Simulation summary

Within transition-state theory on HSE06-D3(BJ)//r2SCAN+rVV10, the reaction [C4H12NSi]* + Mo(cht)(CO)3 → [C4H12NSi]Mo(cht)(CO)2* + CO (Mo(cht)(CO)3 = tricarbonyl(cycloheptatriene)molybdenum) at a full inhibitor layer of bis(dimethylamino)dimethylsilane (bound by SiMe2(NMe2)2 + H* → SiC4H12N* + C2H7N; 2.1 per nm²), less one molecule per cell, on a-SiO<sub>2</sub> (4.1 OH/nm²) (lateral cell area 1.45 nm², under 10 Pa of gas) (remark: not checked against measurements; a lower path may exist; from a constrained structure, not a true saddle; one patch of a glass that a learned potential made; the constraint may raise the top; the reference layer relaxed to a lower form; the slab has a lower form; with estimated vibrations) is found to have a common logarithm of the net per-site reaction rate in s⁻¹ at 150 °C, competition from other reactions ignored of -16.3, a common logarithm of the net per-site reaction rate in s⁻¹ at 250 °C, competition from other reactions ignored of -13.5 and a common logarithm of the net per-site reaction rate in s⁻¹ at 350 °C, competition from other reactions ignored of -11.6.
The reaction N-H* + AlMe3 → N-AlMe2* + CH4 (AlMe3 = trimethylaluminium) on amorphous Si3N4 with 4.3 NH2 and 4.3 NH per nm² (1.16 nm² cell, gas at 10 Pa) was studied in transition-state theory on r2SCAN+rVV10 (remark: this method missed its lab check on sticking probabilities; its edge-sharing tetrahedra may be unusually reactive; one patch of a glass that a learned potential made; the slab has a lower form), where its common logarithm of the net per-site reaction rate in s⁻¹ at 150 °C, competition from other reactions ignored equals 1.9, its common logarithm of the net per-site reaction rate in s⁻¹ at 250 °C, competition from other reactions ignored equals 3.7, its common logarithm of the net per-site reaction rate in s⁻¹ at 350 °C, competition from other reactions ignored equals 3.2 and its common logarithm of the net per-site reaction rate in s⁻¹ at 450 °C, competition from other reactions ignored equals 2.5.
Within transition-state theory on r2SCAN+rVV10, the reaction Ru(cymene)(chd) → Ru(cymene)* + chd* (Ru(cymene)(chd) = (1,3-cyclohexadiene)(p-cymene)ruthenium) at a full inhibitor layer of acetic acid (bound by AcOH → C2H3O2* + ½ H2; 7.6 per nm²) on Ru(0001) (clean surface) (lateral cell area 1.57 nm², under 10 Pa of gas) (remark: not checked against measurements; a surface atom is drawn up, over an unknown barrier; from a constrained structure, not a true saddle; the final products' energy is unknown; the inhibitors move aside, over an unknown barrier; with estimated vibrations) is found to have a common logarithm of the net per-site reaction rate in s⁻¹ at 150 °C, competition from other reactions ignored of -79.4, a common logarithm of the net per-site reaction rate in s⁻¹ at 250 °C, competition from other reactions ignored of -64.8 and a common logarithm of the net per-site reaction rate in s⁻¹ at 350 °C, competition from other reactions ignored of -54.8.